Simulation summary

Compound & Symmetry & Case & Theory & Remark & Result \\
\hline
γ-Nb$_{4}$N$_{3}$ & - & point defect $\mathrm{Ag_{Nb}}$ (5-fold site), 1 in 20 & GAM & - & DOS near E$_{F}$ (about ±0.4 eV) 0.433 states/eV per atom \\
AlZnMg$_{6}$ & C2/m & neutral point defect $\mathrm{Zn_{i}}$, 32-atom cell & mBEEF & - & DOS near E$_{F}$ (about ±0.4 eV) 0.368 states/eV per atom \\
Ca$_{3}$Pd$_{9}$B$_{2}$Sn & P$\bar{3}$m1 & point defect $\mathrm{Na_{Ca}}$ (12-fold site), 1 in 6 & PBEsol & - & DOS near E$_{F}$ (about ±0.4 eV) 0.328 states/eV per atom \\
Ga$_{2}$Rh$_{2}$Sr & I4/mmm & - & PBEsol & - & DOS near E$_{F}$ (about ±0.4 eV) 0.356 states/eV per atom \\
1T-SiTe$_{2}$ & P$\bar{3}$m1 & - & HSE06 & doubtful & DOS near E$_{F}$ (about ±0.4 eV) 0.282 states/eV per atom \\
AlNi$_{3}$Ru$_{2}$Si$_{4}$ & Cmmm & - & r²SCAN & - & DOS near E$_{F}$ (about ±0.4 eV) 0.299 states/eV per atom; VRH shear modulus G 73.38 GPa; E$_{VRH}$ 199.2 GPa; ν$_{H}$ 0.357; longitudinal wave velocity of the polycrystalline aggregate 6.699 km s⁻¹; S-wave velocity of the polycrystalline material 3.157 km s⁻¹ \\
Ir$_{8}$ReMn & P4/m & - & PBEsol & - & DOS near E$_{F}$ (about ±0.4 eV) 0.885 states/eV per atom; spin polarisation in the vicinity of the Fermi level -0.13 %; VRH shear modulus G 220.2 GPa; E$_{VRH}$ 545.2 GPa; highest Gamma-point phonon wavenumber of the calculated cell 225.6 cm⁻¹; largest atomic spin magnetic moment 2.414 μ_B \\
W$_{6}$Ta & I4/mmm & - & r²SCAN & - & DOS near E$_{F}$ (about ±0.4 eV) 0.357 states/eV per atom \\
ZnLaGe & Cmcm & - & PBEsol & - & DOS near E$_{F}$ (about ±0.4 eV) 0.608 states/eV per atom; VRH shear modulus G 57.73 GPa; E$_{VRH}$ 139.5 GPa; ν$_{H}$ 0.208; longitudinal wave velocity of the polycrystalline aggregate 4.778 km s⁻¹; S-wave velocity of the polycrystalline material 2.900 km s⁻¹ \\
Ti6CoGa2 & P-62m & neutral H interstitial, 27-atom cell & PBEsol & - & DOS near E$_{F}$ (about ±0.4 eV) 1.105 states/eV per atom \\
NiAs-type ScTe & - & point defect $\mathrm{Mn_{Sc}}$, 1 in 18 & SCAN+rVV10 & - & DOS near E$_{F}$ (about ±0.4 eV) 0.685 states/eV per atom; spin polarisation in the vicinity of the Fermi level -5.44 %; largest atomic spin magnetic moment 4.090 μ_B \\
ZnPd$_{2}$Pt$_{9}$ & P4/mmm & neutral point defect $\mathrm{V_{Pt}}$ (site 3 of 4), 48-atom cell & BEEF-vdW & - & DOS near E$_{F}$ (about ±0.4 eV) 1.216 states/eV per atom \\
PtPd3Bi8 & R-3 & neutral Pt-on-Bi antisite (next to 1 Bi and 3 Pd), 24-atom cell & HSE06 & - & DOS near E$_{F}$ (about ±0.4 eV) 0.400 states/eV per atom \\
ScPd5Te & P4/mmm & - & HISS & - & DOS near E$_{F}$ (about ±0.4 eV) 0.246 states/eV per atom \\
PdAu3 & P63/mmc & Li substituting for Pd, 1 in 6 & r2SCAN+rVV10 & - & DOS near E$_{F}$ (about ±0.4 eV) 0.306 states/eV per atom \\
Pd$_{3}$Co$_{3}$FeMn & C2/m & - & PBEsol & - & DOS near E$_{F}$ (about ±0.4 eV) 1.045 states/eV per atom; spin polarisation in the vicinity of the Fermi level -40.66 %; largest atomic spin magnetic moment 3.345 μ_B \\
Al$_{4}$CuPt$_{3}$Ca$_{2}$ & P$\bar{4}$m2 & neutral point defect $\mathrm{Al_{Pt}}$ (4-fold site), 30-atom cell & HSE12 & - & DOS near E$_{F}$ (about ±0.4 eV) 0.358 states/eV per atom \\
V12MoW & P-1 & - & PBEsol & - & DOS near E$_{F}$ (about ±0.4 eV) 1.415 states/eV per atom; mixing energy relative to V$_{6}$Mo and V$_{6}$W in the C2/m structure 0.158 meV per atom \\
L12 Ir$_{3}$Nb & - & - & r²SCAN & - & DOS near E$_{F}$ (about ±0.4 eV) 0.390 states/eV per atom \\
Ti$_{8}$CN$_{3}$ & P$\bar{4}$m2 & neutral point defect $\mathrm{V_{Ti}}$ (site 3 of 4), 24-atom cell & mBEEF & - & DOS near E$_{F}$ (about ±0.4 eV) 0.630 states/eV per atom \\
Mo$_{3}$NbS$_{6}$Se$_{2}$ & Pm & - & rVV10 & - & DOS near E$_{F}$ (about ±0.4 eV) 0.346 states/eV per atom \\
Nb$_{4}$LaLi$_{3}$O$_{12}$ & Im$\bar{3}$ & point defect $\mathrm{Zn_{Li}}$, 1 in 6 & HSE06 & - & DOS near E$_{F}$ (about ±0.4 eV) 0.190 states/eV per atom \\
Fe2GaAl & Fm-3m & neutral Ga vacancy, 32-atom cell & r²SCAN & - & DOS near E$_{F}$ (about ±0.4 eV) 0.661 states/eV per atom; spin polarisation in the vicinity of the Fermi level -46.79 %; largest atomic spin magnetic moment 2.751 μ_B \\
Ru$_{5}$Mo$_{2}$W & Fmm2 & neutral point defect $\mathrm{Mo_{W}}$, 32-atom cell & r²SCAN & - & DOS near E$_{F}$ (about ±0.4 eV) 0.811 states/eV per atom \\
CdCu$_{2}$GeSe$_{2}$Te$_{2}$ & Fmm2 & point defect $\mathrm{Bi_{Te}}$, 1 in 8 & PBEsol & - & DOS near E$_{F}$ (about ±0.4 eV) 0.209 states/eV per atom \\
CuAuSi & F$\bar{4}$3m & point defect $\mathrm{Co_{Cu}}$, 1 in 8 & PBEsol & - & DOS near E$_{F}$ (about ±0.4 eV) 0.395 states/eV per atom \\
InMg$_{2}$Ba$_{6}$ & Fmmm & neutral point defect $\mathrm{V_{Ba}}$ (next to 9 Ba, 2 In and 2 Mg), 27-atom cell & PBEsol & - & DOS near E$_{F}$ (about ±0.4 eV) 1.139 states/eV per atom \\
Si$_{5}$C & Cm & point defect $\mathrm{Al_{Si}}$ (site 3 of 10), 1 in 30 & HSE06 & - & DOS near E$_{F}$ (about ±0.4 eV) 0.042 states/eV per atom \\
CoMn$_{3}$V$_{2}$Si$_{2}$ & R3m & point defect $\mathrm{Ni_{Co}}$, 1 in 4 & r²SCAN & - & DOS near E$_{F}$ (about ±0.4 eV) 0.474 states/eV per atom \\
Ca2Ag8BiSb & P-4m2 & - & r2SCAN+SOC & - & DOS near E$_{F}$ (about ±0.4 eV) 0.332 states/eV per atom \\
W$_{2}$Cr$_{3}$VMn$_{2}$O$_{16}$ & Imm2 & - & PBEsol & not the ground state & DOS near E$_{F}$ (about ±0.4 eV) 0.484 states/eV per atom; spin polarisation in the vicinity of the Fermi level 34.13 %; largest atomic spin magnetic moment 3.003 μ_B; mixing energy relative to MnCr$_{2}$WO$_{8}$ and MnV$_{2}$WO$_{8}$ in the Cmmm structure -2.517 meV per atom \\
Ni$_{3}$RhLa$_{2}$Si$_{4}$ & P$\bar{4}$m2 & neutral point defect $\mathrm{V_{Si}}$ (site 1 of 3), 30-atom cell & HSE06 & - & DOS near E$_{F}$ (about ±0.4 eV) 0.457 states/eV per atom \\